Calculated properties

Formula	Case	Method	Remark	Result
(101) surface of α-cristobalite SiO2 with 4.9 Q³ silanols/nm²	gain peak (mostly the antisymmetric deformation of CH3 bonded to N) in the infrared difference spectrum (after less before, reacting groups only, field normal to the surface, 20 cm-1 line width) of the step Zr-O-H* + Hf(NMe2)4 → Zr-O-Hf(NMe2)3* + HNMe2 (earlier: ZrCl4 binds at O-H and loses Cl as HCl, then H2O replaces the grafted group's Cl with OH, releasing HCl (three times)), cell area 1.6 nm²	r2SCAN+rVV10	not checked against measurements; the product may have lower forms	ΔI_IR gained per cell (equal-height single line) 15 km/mol
the gas-phase ligand exchange MoO2(acac)2 + BCl3 → MoO2(acac)Cl + BCl2OC(CH3)(CHC(CH3)(O))	acac: acetylacetonate	ωB97M-V//ωB97X-D3(BJ)	-	κ_Eck at 100 °C for the highest-lying TS 1; κ_Eck at 200 °C for the highest-lying TS 1; κ_Eck at 300 °C for the highest-lying TS 1; κ_Eck at 400 °C for the highest-lying TS 1
3C-gallium(III) phosphide	P on the Ga site (PGa), total magnetic moment 1 μB for q = +1 and 0 μB for q = 0	DD-r2SCAN	one vibration describes it poorly; such values missed their lab check	effective phonon frequency ħΩ for charge state +1 in the +1/0 configuration coordinate diagram 25 meV; S_HR in charge state 0, from the geometry of charge state +1 13; effective phonon frequency ħΩ for charge state 0 in the +1/0 configuration coordinate diagram 25 meV
amorphous indium-gallium oxide (1:5 In:Ga)	O atom (bonded to 3 Ga at 1.83 to 1.87 Å), no defects, quench #4	LAK on r2SCAN geometries	such values missed their lab check; a learned potential made the glass	electric quadrupole coupling constant C_Q of the O-17 nucleus 5.11 MHz
single Mo adatom on monolayer h-BN under 3% of biaxial tension	-	r2SCAN+rVV10	-	nearest-neighbor B distance at the saddle point of the minimum-barrier hop 3.01 Å; adatom z coordinate at the saddle point of the easiest hop, with the clean surface's topmost atom at z = 0 2.95 Å; Bader charge at the saddle point of the lowest-barrier hop 0.07 e; adatom spin moment magnitude (Hirshfeld) at the lowest-barrier hopping saddle point 5.68 μB
amorphous gallium-zinc oxide (1:1 Ga:Zn)	Zn atom (bonded to 4 O at 1.88 to 2.06 Å), no defects, quench #8	LAK on r2SCAN geometries	such values missed their lab check; a learned potential made the glass; the sign means little, as η is near 1	⁶⁷Zn quadrupolar coupling constant C_Q 28.9 MHz
second transition structure along the aqueous pathway for H3O⁺-assisted Si–Ge scission by HF in SiGe modeled as a SiH(OH)2-GeH3 cluster	3 further explicit waters, etchant at 1 mol/L, its parts already together, associative path; at this point: Si-Ge breaks	B3LYP-D4/C-PCM	-	Si–Ge_LG distance (LG: leaving group) 3.245 Å; imaginary frequency (absolute value) 78 cm^-1
zinc blende GaN with Li on 12.5% of the cation sites and Si on 25% of the cation sites	stress-free, one quasi-random Ga30Si12Li6N48 cell	DFT-LDA	not checked against measurements	ΔE vs. wurtzite (B4) 41.8 meV per formula unit
bond-breaking step HCOOH* → HCOO* + hydrogen adatom on ruthenium (0001) with a preadsorbed C2H5 density of 4.9 nm⁻²	surface cell area 1.02 nm²	harmonic transition-state theory on optB88-vdW//rev-vdW-DF2	the same calculation in rev-vdW-DF2 missed its lab check on clean surfaces' barriers; the layer has a lower arrangement that the search missed; the search may have missed a lower arrangement of the layer	decadic logarithm of the forward rate coefficient in s⁻¹ at 200 °C 11.4; decadic logarithm of the forward rate coefficient in s⁻¹ at 300 °C 11.7; decadic logarithm of the forward rate coefficient in s⁻¹ at 400 °C 11.9; log10 of the backward rate constant in site⁻¹ s⁻¹ at 300 °C and unit coverages 0.5
sandwich of non-crystalline SiO2 between tungsten (110) slabs enriched in oxygen by 1.8 atoms per nm²	O atom (bonded to 1 Si at 1.64 Å and 2 W at 2.05 to 2.24 Å; 2.1 Å from the defect's centre; 1.3 Å outside the electrode's outer plane) at a W vacancy (in the electrode's outer plane) in a stack	r2SCAN ΔSCF	atoms' shifts narrowly missed their lab check; one small model of the interface; the stack has a lower, rebuilt form; the oxide's binding energies are probably too high	O 1s core-electron binding energy (CEBE) from the Fermi level, with one-line calibration to experiment 531.61 eV
an O vacancy near the interface of orthorhombic Hf0.5Zr0.5O2(100) on amorphous Al2O3	5.1 Å into the amorphous Al2O3 from interface 2, at a site bonded to 3 Al	DFT (r2SCAN)	one site in one model; a lower structure may be missing; the same calculation in HSE06 missed its lab check	ε(+2/0) − E_VBM (orthorhombic Hf0.5Zr0.5O2) 2.45 eV
reaction Cu(P(CH3)3)(acac)* → Cu(P(CH3)3)* + acac* on Al-terminated θ-CuAl2(001) precovered with 16.4 H per nm²	1.83 nm² cell, acac: acetylacetonate	harmonic transition-state theory on rev-vdW-DF2	this method missed its lab check on clean surfaces' barriers; the surface itself rearranges; a bond is so stretched that an adsorbate may be little more than its pieces; the layer rearranges into a higher form than its reference, and a lower one may exist; an adsorbed state may be short-lived; it may split as it lands; may include a further rebuilding of the surface; may be too fast, as any rise to the separated fragments isn't counted; further bonds break past the saddle	decadic logarithm of the forward rate coefficient in s⁻¹ at 200 °C 12.2; decadic logarithm of the forward rate coefficient in s⁻¹ at 300 °C 12.4; decadic logarithm of the forward rate coefficient in s⁻¹ at 400 °C 12.5
amorphous In-Ga-Zn oxide (In:Ga:Zn = 1:2:1)	O atom (bonded to 2 In and 1 Zn; to 2 In and 2 Ga without the defect; 1.90 Å from the defect) at an O vacancy (charge +2; the missing O was bonded to 1 In and 2 Zn; nearest metals Zn at 2.0 Å, In at 2.0 Å, Zn at 2.1 Å, Ga at 3.5 Å and In at 3.7 Å)	LAK on r2SCAN geometries	such values missed their lab check; a learned potential made the glass; includes a lasting rearrangement of the glass	electric quadrupole coupling constant C_Q of the O-17 nucleus 5.29 MHz
thermal ALD of IrSi on Si-terminated IrSi(011) (b < a < c setting) using IrH(PF3)4 followed by SiH3N(CH3)2	doses: 10 Pa for 2 s then 100 Pa for 10 s, with 5 s purges	a mean-field microkinetic model on rev-vdW-DF2 (worse than guessing on published processes)	this model missed its lab check; growth from the precursor alone may be false; saturation is unsure, as dense layers rebuild the surface; no growth of IrSi, with solid C favoured; that may be false, as this functional puts deposition too far uphill	net growth per cycle (GPC) of Ir at 300 °C 0.0083 atoms/nm²; net growth per cycle (GPC) of Si at 300 °C 0.014 atoms/nm²
amorphous InGaZnO_x (In/Ga/Zn molar ratio 1/4/1)	Ga atom (bonded to 4 O; 3.09 Å from the defect) at interstitial H (charge -1; as H on metal; nearest metals Ga at 1.7 Å, Zn at 1.8 Å, Ga at 2.8 Å, Ga at 3.0 Å and Ga at 3.1 Å)	DFT (r2SCAN)	such values missed their lab check; a learned potential made the glass; usually not the lowest form at this charge	nuclear quadrupole coupling constant C_Q of ⁷¹Ga 13.9 MHz; electric-field-gradient (EFG) asymmetry η 0.89
Ce_Mg-doped MgZnO2 (Pmc2_1, 3.12% of Mg sites, 6.6×10^20 cm^-3)	chemically ordered alloy, periodic neutral impurities, r2SCAN lattice of the undoped host, spin-orbit coupling neglected	DFT (r2SCAN)	the same calculation in HSE06 missed its lab check	shift of the absorption onset to higher energy on filling the rigid bands of the undoped host with as many electrons 0.760 eV; electron optical mass (pristine host, rigid-band model, same carrier concentration) 0.439 m_e; bare plasma frequency ω_p of the pristine host under rigid-band n-type doping to the same carrier density 1.44 eV